Simulation summary

Sn2SiGe3Se12 [P1]
functional: HSE06
energy relative to the composition-weighted average of SnGe2Se6 and SnSi2Se6 in their C2/c forms: -0.347 meV per atom